First-principles data

Calculations on the gas-phase dissociation PMe2(NEtMe) → PMe(NEtMe) + CH3 with ωB97M-V//ωB97X-D3(BJ) (remark: not checked against measurements) yield a bond dissociation energy D_0 of 2.99 eV.

Calculations on the gas-phase dissociation CoCp(CO)(NCMe) → CoCp(NCMe) + CO (NCMe: acetonitrile) with PBE0-D3(BJ)//ωB97X-D3(BJ) (remark: not checked against measurements; the double hybrid and the other functionals disagree; a ground state's spin is unsure) yield a bond dissociation energy D_0 of 0.98 eV.

With PBE0-D3(BJ)//ωB97X-D3(BJ), we obtain for the gas-phase dissociation Sc(NMe2)2(OH) → Sc(NMe2)(OH) + NMe2 (remark: not checked against measurements) a bond dissociation energy D_0 of 3.57 eV.

With B2GP-PLYP-D3(BJ)//ωB97X-D3(BJ), we obtain for the gas-phase dissociation V(NHMe)4 → V(NHMe)3 + NHMe (remark: not checked against measurements) a bond dissociation energy D_0 of 3.43 eV.

Calculations on the gas-phase dissociation Te(NH2)(NEt2) → Te(NH2) + NEt2 with ωB97M-V//ωB97X-D3(BJ) (remark: not checked against measurements) yield a bond dissociation energy D_0 of 1.78 eV.

With CCSD(T)//ωB97X-D3(BJ), we obtain for the gas-phase dissociation PhPO3H2 → C6H6O3P (SMILES [O]P(=O)(O)c1ccccc1) + H (parent molecule: phenylphosphonic acid) (remark: not checked against measurements) a bond dissociation energy D_0 of 4.91 eV.

Calculations on the gas-phase dissociation AlMe(dmae) → AlMe + dmae (dmae: 2-dimethylaminoethoxo) with CCSD(T)//ωB97X-D3(BJ) (remark: not checked against measurements) yield a bond dissociation energy D_0 of 4.16 eV.

Calculations on the gas-phase dissociation CoCp(CO)(CNMe) → Co(CO)(CNMe) + Cp (CNMe: methyl isocyanide) with B2GP-PLYP-D3(BJ)//ωB97X-D3(BJ) (remark: not checked against measurements; spin-contaminated) yield a bond dissociation energy D_0 of 3.56 eV.

With ωB97M-V//ωB97X-D3(BJ), we obtain for the gas-phase dissociation BBr3(NHMe2) → BBr3 + HNMe2 (remark: not checked against measurements) a bond dissociation energy D_0 of 1.48 eV.

With PBE0-D3(BJ)//ωB97X-D3(BJ), we obtain for the gas-phase dissociation AsCl2(OiPr) → AsCl(OiPr) + Cl (remark: not checked against measurements) a bond dissociation energy D_0 of 3.39 eV.

Calculations on the gas-phase dissociation Mg(OH)(acac) → Mg(acac) + OH (acac: acetylacetonato) with CCSD(T)//ωB97X-D3(BJ) (remark: not checked against measurements) yield a bond dissociation energy D_0 of 4.96 eV.

Calculations on the gas-phase dissociation Ti(SiH3)(NMe2)3 → Ti(NMe2)3 + SiH3 with r²SCAN-D4//ωB97X-D3(BJ) (remark: not checked against measurements) yield a bond dissociation energy D_0 of 2.46 eV.

With ωB97M-V//ωB97X-D3(BJ), we obtain for the gas-phase dissociation Co(vtms)(CO)(NO) → Co(CO)(NO) + SiMe3(vinyl) (vtms: vinyltrimethylsilane) (remark: not checked against measurements; spin-contaminated) a bond dissociation energy D_0 of 1.45 eV.

Calculations on the gas-phase dissociation HfCl4(NCMe) → HfCl3(NCMe) + Cl (NCMe: acetonitrile) with CCSD(T)//ωB97X-D3(BJ) (remark: not checked against measurements) yield a bond dissociation energy D_0 of 4.65 eV.

Calculations on the gas-phase dissociation ScPhCl2 → ScPhCl + Cl with ωB97M-V//ωB97X-D3(BJ) (remark: not checked against measurements) yield a bond dissociation energy D_0 of 5.23 eV.

Calculations on the gas-phase dissociation VCl3(NHtBu) → VCl3 + NHtBu with PBE0-D3(BJ)//ωB97X-D3(BJ) (remark: not checked against measurements) yield a bond dissociation energy D_0 of 2.87 eV.